At the LDA level, Sb₅Sn [R32] shows an E_f of 0.21 eV/atom.

According to PBE, Fe₁₀Bi₄As [R-3m] has an E_f of 0.54 eV/atom.

At the r2SCAN+rVV10 level, Ga4SeTe5 [Cm] (remark: doubtful: it includes the strain energy of another functional's geometry) shows an E_f of -0.21 eV/atom.

According to PBE, In2PSb [C222] has an E_f of 0.10 eV/atom.

According to PBEsol, ordered PbS₀.₃₇₅Se₀.₆₂₅ [P2/m] has an E_f of -0.53 eV/atom.

According to PBE, GaC₆ [P6/mmm] has an E_f of 0.11 eV/atom.

According to PBE+U, EuZr3O4F6 [Fm-3m] has an E_f of -4.04 eV/atom.

At the PET-MAD-S 1.6 (machine-learned potential) level, ordered Ta₀.₅Nb₀.₅As₀.₂₅P₀.₇₅ [Cm] shows an E_f of -0.97 eV/atom.